First-principles data

compound, system, functional, work function [eV]
Cr2 S4 Zr1, "(001)-cut slab, about 11 Å thick (on the ordered crystal's own axes), with Se for the outermost S", HSE06, 4.66